Formula, System, Theory, Remark, O 1s BE shift vs. mean O BE of the defect-free film [eV]
amorphous InGaZnO4 with a low mass density of 4.75 g cm⁻³, "O atom (neighbours Ga at 1.86 Å (which has 4 O), Zn at 1.99 Å (4 O), In at 2.13 Å (5 O); 1.7 Å from the defect) at an O vacancy (charge +2; the missing O was bonded to 1 In, 1 Ga and 1 Zn; nearest metals Zn at 2.0 Å, In at 2.3 Å, Ga at 2.9 Å, Zn at 3.2 Å and Ga at 3.3 Å)", LAK ΔSCF on r²SCAN geometries, "not checked against measurements; a learned potential made the glass; without the cell's charged background, about 0.2 eV higher per unit of positive charge", 0.50